Calculated properties

Within r2SCAN, monoclinic Ca2GaGe3 (space group Cm) is found to have a plasma frequency of 3.95 eV, an rms band velocity at the Fermi level of 6.29 ×10⁵ m/s, a resistivity–mean free path product (ρλ) of 21.3 ×10⁻¹⁶ Ω m², a lowest plasma frequency ωp of 3.55 eV, a ħω_p (max) of 4.40 eV and a resistivity scaling figure of merit ρλ for the best axis of 18.0 ×10⁻¹⁶ Ω m². triclinic CsPaH2Br8 (space group P-1) was studied in r2SCAN + spin-orbit coupling, where its spin-splitting energy ΔE (VB) equals 0.00 meV, its valence-band spin-splitting constant equals 0.00 eV Å, its conduction band spin-splitting energy equals 0.00 meV and its conduction-band spin-splitting coefficient α equals 0.00 eV Å. trigonal Y3Mg2Ga (space group P-3m1) was studied in r2SCAN, where its CIELAB lightness L* equals 78, its color coordinate a* equals 0.00, its b* value equals -2 and its C* equals 2. monoclinic TaVFe2Sb2 (space group Pm) was studied in r2SCAN, where its calculated band gap equals 0.14 eV. Within HSE06, SnMo6Te6 (space group C2/m) is found to have a calculated Eg^SOC of 0.00 eV. monoclinic BiMnSe3 (space group P21/m) was studied in r2SCAN+rVV10, where its avg. Bader charge (Bi) equals 1.11 e, its avg. Bader charge (Mn) equals 1.19 e and its avg. Bader charge (Se) equals -0.77 e. Ca2PdCu3Sb4 (space group P-4m2) was studied in r2SCAN, where its average Bader volume of Ca equals 15.2 Å3, its average Bader volume of Pd equals 21.8 Å3, its average Bader volume of Cu equals 16.8 Å3 and its average Bader volume of Sb equals 28.8 Å3. tetragonal Ca2CuZn (space group P4/mmm) was studied in r2SCAN, where its average Bader volume of Ca equals 15.1 Å3, its average Bader volume of Cu equals 30.9 Å3 and its average Bader volume of Zn equals 31.7 Å3. monoclinic CsYCoCl6 (space group C2) was studied in r2SCAN+U+rVV10, where its cell volume per atom equals 32.4 Å3/atom. Within r2SCAN+rVV10, monoclinic C2H12ClNNa2O8P2 (space group P21/m) is found to have a closest O–H contact distance of 0.97 Å, a closest N–H contact distance of 1.04 Å, a closest C–H contact distance of 1.09 Å, a closest C–N contact distance of 1.50 Å, a closest P–O contact distance of 1.50 Å and a closest H–Cl contact distance of 2.13 Å. tetragonal FeRhIr2 (space group P4/mmm) was studied in r2SCAN, where its avg. Bader charge (Fe) equals 0.73 e, its avg. Bader charge (Rh) equals 0.11 e and its avg. Bader charge (Ir) equals -0.42 e. monoclinic CsMnTiBr6 (space group C2) was studied in r2SCAN+U+rVV10 shifted to the HSE06 gap, where its principal index of refraction at λ = 589 nm with vibration direction 27° from c equals 1.83, its real part of the refractive index at 589 nm with the electric field 28° off the a axis equals 1.86 and its refractive index for 589 nm light polarised parallel to the b-axis equals 1.87.